Computed values

When bismuth trichloride (space group No. 14) is calculated with HSE06 with spin-orbit coupling, the ΔE_g (smallest vertical gap minus band gap, HSE06 with SOC) is 0.17 eV and the E_g(HSE06) − E_g(HSE06+SOC) is 0.69 eV.
When RhPSe (space group No. 198) is calculated with HSE06 with spin-orbit coupling, the ΔE_g (smallest vertical gap minus band gap, HSE06 with SOC) is 0.29 eV and the E_g(HSE06) − E_g(HSE06+SOC) is 0.05 eV.
We ran HSE06 with spin-orbit coupling on Cs2CuAuCl6 (space group No. 139) and found that its ΔE_g (smallest vertical gap minus band gap, HSE06 with SOC) is 0.05 eV and its E_g(HSE06) − E_g(HSE06+SOC) is -0.04 eV.
We ran HSE06 with spin-orbit coupling on Pd3S4Cl2 (space group No. 12) and found that its ΔE_g (smallest vertical gap minus band gap, HSE06 with SOC) is 0.45 eV and its E_g(HSE06) − E_g(HSE06+SOC) is 0.00 eV.